titanium substituted for silicon at the (011) twin boundary in MnP-structured NiSi, area per solute atom of 0.66 nm² by RPBE (remark: not checked against measurements) → segregation energy at the most stable site, relative to a substitutional site in bulk NiSi (negative = favorable segregation) 0.05 eV
S substituting for Ni at the coincidence interface of Pnma NiSi(010) with two sheets of graphene, one solute atom per 1.13 nm², matched at 4:21 surface cells, rotated by 12.6°, graphene strained by 2.4% and 1% by RPBE+D4 (remark: not checked against measurements; an idealized interface, with no sites tried inside the graphene; the solute relaxes over 1 Å off that site) → segregation energy at the most stable site, relative to a substitutional site in bulk NiSi (negative = favorable segregation) -4.38 eV